GGA-PBEsol gives Al₂N₃Sc (P3m1, trigonal) (+1.5% uniaxial strain along [1-100]) a volume of 12 Å³ per atom.
rev-vdW-DF2 predicts that MoSeTe (Pmmn, orthorhombic) (remark: doubtful) has a mean electron effective mass of 0.78 electron masses.
LDA predicts that a two-dimensional crystal of BiSbSnTe₄ (+3% biaxial strain in its plane) has an ionization potential of 5.3 eV.
PET-OMat-S (machine-learned potential) gives Al₃FeGaNi₃ (P4mm, tetragonal) a shear modulus (Hill average) of 69.26 GPa, a Young's modulus (Hill average) of 181.5 GPa, an elastic constant C11 of 208.6 GPa, an elastic constant C12 of 131.8 GPa, an elastic constant C13 of 140.6 GPa and an elastic constant C33 of 193.5 GPa.
LDA predicts that BaCuFeO₅Y (P4mm, tetragonal) (-1.5% uniaxial strain along [001]) has a volume of 12 Å³ per atom.
HSE06@PBE gives a two-dimensional crystal of ordered In₂S₀.₅Se₂.₅ an electron affinity of 5.6 eV.
PBE+D3(BJ) predicts that hexagonal cadmium monosulfide has a density of 4.808 g/cm³, a mean distance to the nearest neighbour of 2.529 Å, a lattice constant a of 4.135 Å, a lattice constant c of 6.739 Å and a shortest distance from Cd to another atom of 2.529 Å. In experiments on it, the density is 4.82 g/cm³ (hexagonal, 298 K) and a = 4.14 Å.
PW91 gives a two-dimensional crystal of Bi₂PbSe₄ (+1% uniaxial strain in its plane, at right angles to a shortest lattice vector) a calculated band gap of 0.9 eV.